Calculated properties

Compound & Symmetry & System & Theory & Calculated VBM–CBM gap [eV] \\
\hline
Mn3ZnS2Te2 & Pm & +2.4% shear strain between [001] and [010] & revPBE0 & 2.89 \\